Calculated properties

Crystal	System	Theory	Remark	Result
Cl-passivated Si(110)	reaction AsH3(g) + Cl* → AsH2* + HCl(g) (exchange with a surface group; the two bonds swap partners) at a surface Si atom, lateral cell size 1.25 nm²	r2SCAN+rVV10	not checked against measurements; includes the strain of a crowded layer	energy barrier relative to the adsorbed reactants 3.31 eV; energy of the transition state with respect to the infinitely separated reactants 3.13 eV
Cl-loss channel forming InI⁻ in DEA to gaseous InClI	-	ωB97M-V//ωB97X-D3(BJ)	not checked against measurements	0 K thermochemical threshold energy 1.37 eV
isolated neutral Ca–Cs atom pair	classical trajectories on the repulsive branch of the lowest potential curve found, at the stated c.m. energy	scalar-relativistic LDA	not checked against measurements	cross section for momentum transfer at an energy of 100 eV 5.15 Å²; cross section for momentum transfer at an energy of 300 eV 3.00 Å²; cross section for momentum transfer at an energy of 1000 eV 1.48 Å²; cross section for momentum transfer at an energy of 3000 eV 0.734 Å²
Ge (Fd-3m) with Tl on 1.56% of the Ge sites (6.8×10²⁰ cm⁻³)	periodic array of neutral dopants, at the undoped r2SCAN lattice, no spin-orbit coupling, conduction band edge taken at L	TASK on r2SCAN geometries	not checked against measurements	hole Fermi energy E_v − E_F of the undoped host at equal hole density in the rigid-band approximation 0.361 eV; g(E_F) of the undoped host in the rigid-band model at equal hole concentration 3.1e+21 per eV per cm³
two H sitting in one O vacancy of amorphous Ga2O3	averaged across sites	HISS + transition-state theory with r2SCAN prefactors	a learned potential made the glass; not checked against measurements	log10 of the hop rate (s⁻¹) for the lowest-barrier H jump between metal atoms, charge state 0, 100 °C 0.9; log10 of the hop rate (s⁻¹) for the lowest-barrier H jump between metal atoms, charge state 0, 250 °C 4.4; log10 of the hop rate (s⁻¹) for the lowest-barrier H jump between metal atoms, charge state 0, 400 °C 6.3
monoclinic P21/c ZrO2 with Ge replacing 6.25% of the cations, the Ge filling neighbouring cation planes one after another, normal to the polar phase's c axis	unstrained Zr30Ge2O64 supercell	HSE06 on r2SCAN+rVV10 geometries	not checked against measurements	ΔE relative to the polar Pca2_1 phase -55.3 meV per formula unit
atomic H adsorbed on 4H-SiC(0001), with one H on each top Si atom	coverage 1.02 per nm², reacted: H2 (with H from the surface, unbound)	r2SCAN+rVV10	not checked against measurements; other products may be lower	reactive adsorption energy from the gas (negative if exothermic) -0.76 eV
BMe3 adsorbed on bare Ir(111)	undissociated, 0.98 molecules/nm²	vdW-DF2	the same calculation in r2SCAN+rVV10 missed its lab check; at best metastable, as a reacted form is lower in r2SCAN+rVV10	adsorption energy, defined as E(adsorbate/surface) − E(surface) − E(free adsorbate) -0.38 eV
gas-phase reaction IrCp(CO)(N2) → IrCp(N2) + CO	-	a collision-limit estimate on PBE0-D3(BJ)	not checked against measurements	log10 of the upper limit to the high-pressure-limit rate constant (s⁻¹) at 200 °C -12.6; log10 of the upper limit to the high-pressure-limit rate constant (s⁻¹) at 300 °C -7.2; log10 of the upper limit to the high-pressure-limit rate constant (s⁻¹) at 400 °C -3.5
an adlayer of NO on N/Ti-terminated TiN(100)	1.07 nm² cell	r2SCAN+rVV10//rev-vdW-DF2	not checked against measurements; the surface itself rearranges	E_ads per adsorbate at 13.0 nm⁻² (average, negative = bound) -1.51 eV; E_ads per adsorbate at 14.9 nm⁻² (average, negative = bound) -1.42 eV
isolated neutral Al–Cs atom pair	classical trajectories on the repulsive branch of the lowest potential curve found, at the stated c.m. energy	scalar-relativistic Hartree-Fock	not checked against measurements	cross section for momentum transfer at an energy of 100 eV 4.69 Å²; cross section for momentum transfer at an energy of 300 eV 2.56 Å²; cross section for momentum transfer at an energy of 1000 eV 1.26 Å²; cross section for momentum transfer at an energy of 3000 eV 0.587 Å²
cleavage of the PBr–O bond in gas-phase POBr	-	ωB97M-V//ωB97X-D3(BJ)	not checked against measurements	bond dissociation energy at 0 K 6.53 eV
orthorhombic antipolar ZrO2 (space group No. 61, Pbca) containing magnesium on 6.25% of its cation sites and charge-balancing oxygen vacancies on 3.12% of its O sites	zero stress, one Zr30Mg2O62 special quasirandom structure (SQS)	HSE06 on r2SCAN+rVV10 geometries	not checked against measurements	calculated band-gap energy (counting any defect levels) 5.26 eV
conversion of Si(CH3)(OSiH3)3 and H2O2 to Si(OCH3)(OSiH3)3 and H2O in an aqueous medium	purely implicit solvation in pure water, undissociated molecules at 1 M	ωB97M-V/C-PCM//B3LYP-D4	checked against only a few measurements	change in Gibbs energy on reaction at 25 °C -323.7 kJ/mol
a-InGaZnO4 at a low density of 4.75 g/cm³	Zn atom (with a share of the trapped electrons; neighbours O at 1.93, 1.94 and 2.03 Å; nearest metal In at 2.64 Å; 1.99 Å from the defect) at an O vacancy holding one H (charge -1; as H on metal; the missing O was bonded to 1 In, 1 Ga and 1 Zn; nearest metals In at 2.0 Å, Zn at 2.0 Å, Ga at 2.0 Å, Ga at 3.0 Å and Zn at 3.7 Å)	HSE06 ΔSCF on r2SCAN geometries	not checked against measurements; a learned potential made the glass; it may ionize in a larger cell; metals trap two of the electrons, and in HSE06 such forms are almost never as stable as charge +1; without the cell's charged background, about 0.2 eV higher per unit of positive charge	Zn 2p XPS binding energy shift vs. the mean over Zn atoms in the defect-free film -0.98 eV
Ge(100)-(2×1) with 0.5 ML SH and 0.5 ML H (one of each on every dimer, SH all on one side of the row)	band of the torsion of SH bonded to Ge (one mode per cell), A_cell = 1.3 nm²	DFT-PBEsol	not checked against measurements	surface-normal component of the infrared intensity per cell 0.9 km/mol
a-InGaZnO (In:Ga:Zn = 1:3:2)	O atom (bonded to 2 Ga and 1 Zn at 1.81 to 2.02 Å), defect-free, melt-quenched sample 7	LAK on r2SCAN geometries	such values missed their lab check; a learned potential made the glass	¹⁷O NMR quadrupolar coupling parameter C_Q 3.31 MHz
rock salt AlN with B on 12.5% of the cation sites	stress-free, one quasi-random Al42B6N48 cell	HSE06 on r2SCAN+rVV10 geometries	not checked against measurements	valence band top measured from that of the wurtzite phase, using anion alignment 0.77 eV; CBO with respect to the wurtzite phase (anion-aligned, positive if higher than in wurtzite) -0.37 eV
Mg-doped tetragonal (P42/nmc) HfO2 with Mg on 3.12% of cation sites and compensating vacancies on 1.56% of O sites	-2% biaxial strain relative to the polar phase's (111) plane, lowest-energy orientation for this phase, one Hf31MgO63 SQS cell	r2SCAN+rVV10	not checked against measurements; the tetragonal cell is distorted, and is tetragonal only on average	orientationally averaged ε_∞ 4.67
Ni substituting for Co at the Σ11 (113)[1-10] symmetric tilt grain boundary in fluorite CoSi2	areal solute density 1.07 atoms/nm²	RPBE	not checked against measurements; the solute's site lies off the boundary plane	ΔE_seg, most stable site, referenced to the like site in bulk CoSi2 (negative for binding) 0.09 eV
gas-phase reaction Ir(thd)(C2H4)2 + H2 → IrH(C2H4)2 + Hthd	thd: 2,2,6,6-tetramethyl-3,5-heptanedionato	transition-state theory on PBE0-D3(BJ)	not checked against measurements; the saddle lies below the separated products; oxidative addition wasn't searched	lg(k′/s⁻¹) at 200 °C and 100 Pa coreactant partial pressure, pseudo-first-order -7.4; lg(k′/s⁻¹) at 300 °C and 100 Pa coreactant partial pressure, pseudo-first-order -5.3; lg(k′/s⁻¹) at 400 °C and 100 Pa coreactant partial pressure, pseudo-first-order -3.9
junction with 4 monolayers of bcc Nb(110) between two fcc Ir(111) electrodes	layers named in order from the bottom, domain matching 6:5:6 in surface cells, strain within 0.8%, close-packed rows offset in azimuth by 19° then 19° relative to the preceding layer, two leads crystallographically aligned	RPBE	the same calculation in r2SCAN missed its lab check; an idealized interface	W_ad of the Nb/upper Ir interface 4.52 J m⁻²
dissociation of [Co(C2H8N2)(H2O)4]²⁺ into [Co(C2H8N2)(OH)(H2O)2]⁺, H2O and H⁺ in water	ligand, in any protonation state: ethylenediamine	LC-ωPBE-D3(BJ)/SMD//B3LYP-D4 with no outer waters and a literature proton hydration energy	the same calculation in ωB97M-V/SMD missed its lab check; the method's mean absolute error on like measurements is 4.1 log units	acidity constant pK_a at 25 °C 11.6
dissociation of SiI3N(C(CH3)(NCH(CH3)2))(CH(CH3)2)* into iPr-amd* and SiI3* on Si-terminated NiSi2(111)	iPr-amd: N,N'-diisopropylacetamidinate	harmonic transition-state theory on optB88-vdW//rev-vdW-DF2	the same calculation in rev-vdW-DF2 missed its lab check on barriers; a lower, chelated state may have been missed	decadic logarithm of the forward rate coefficient in s⁻¹ at 200 °C -4.2; decadic logarithm of the forward rate coefficient in s⁻¹ at 300 °C -1.3; decadic logarithm of the forward rate coefficient in s⁻¹ at 400 °C 0.7